crystal, symmetry, method, net spin moment [μB/atom]
LiPbF3, Pm-3m, PBE, 0.00